Computed values

Q: What does r²SCAN+rVV10 give for the reaction Zn(C2H5)2(g) + NH2* → NH(ZnC2H5)* + C2H6(g) (exchange with a surface group; the two bonds swap partners) at a surface Al atom on otherwise clean AlN(10-10) (an adjacent nitrogen terminated by hydrogen, lateral cell area 1.23 nm²) (remark: not checked against measurements)?
A: The ΔE from infinitely separated reactants to infinitely separated products is -1.85 eV, the reaction energy from isolated reactants to adsorbed products (before desorption) is -2.35 eV and the volatile by-product desorption energy is 0.51 eV.

Task: estimate the RPBE//rev-vdW-DF2 result for the reaction Al(N(CH3)2)3* → Al(N(CH3)2)2* + N(CH3)2* on Al/Sc-terminated Al3Sc(111) precovered with 2.0 Me-amd per nm² (2.03 nm² cell, Me-amd: N,N'-dimethylacetamidinate).
Answer: energy of the activated complex relative to the reactant in the gas phase 2.00 eV and change in transition-state energy from the clean surface, with both energies relative to the gas 1.76 eV